{"formula": "TiZrPb2O6", "sg": "R3m", "case": "La dopant on a Zr site", "xc": "DD-RSH-CAM", "remark": "this charge state isn't settled", "nearest-neighbour La–O distance, charge state +3 [Å]": 2.23, "lanthanum displacement from the lattice site in the +3 charge state [Å]": 0.24, "nearest-neighbour La–O distance, charge state -1 [Å]": 2.23, "lanthanum displacement from the lattice site in the -1 charge state [Å]": 0.08}